Simulation summary

compound, system, method, remark, result
Zn lattice-matched in-plane to an Rh(111) substrate, -, r2SCAN+rVV10, this method missed its lab check on wetting; the slab's magnetism may be an artefact, "energy per atom to add monolayer 1 from the unstrained bulk metal (negative if it wets) -0.89 eV; energy per atom to add monolayer 2 from the unstrained bulk metal -0.11 eV; energy per atom to add monolayer 3 from the unstrained bulk metal -0.04 eV; change in surface energy from the first monolayer, against the bulk metal -2.29 J/m²; binding energy per atom of the first monolayer against free atoms (positive if bound) 2.57 eV; energy per atom to bury the first monolayer under the substrate's top layer 0.22 eV"
"hydroxylated (-111) surface of monoclinic ZrO2, with 4.5 bridging OH groups per nm²", "inhibitor layer of (dimethylamino)trimethylsilane (bound by SiMe3(NMe2) + H* → SiC3H9* + C2H7N), supercell area of 1.33 nm²", r2SCAN+rVV10, this method missed its lab check on layers' densities and losses, saturation coverage (until sites run out or further molecules gain over 0.5 eV less than the first) 3.0 molecules per nm²
baddeleyite-type hafnium oxide, "S-on-O substitution (S_{O}), charge +3, spin 1/2, on the O site with 3 Hf at a mean 2.08 Å, about C1 symmetry, nucleus: O with 1 S at 1.70 Å and 3 Hf at 2.21 to 2.33 Å, 1.7 Å from the atom with the most spin", DD-PBE0 on HSE06 geometries, this charge is never the stable one, isotropic ¹⁷O hyperfine coupling a -21.6 MHz; axial ¹⁷O hyperfine coupling b (A∥ = a + 2b) -25.1 MHz; quadrupole coupling eQVzz/h of ¹⁷O -7.39 MHz; net spin on the atom (in its Voronoi cell) 0.137 electrons
dissociative ionization of gaseous HOF into OF + H⁺ + 2 e⁻ by electron impact, -, ωB97M-V//ωB97X-D3(BJ), not checked against measurements, thermochemical threshold energy at 0 K 17.59 eV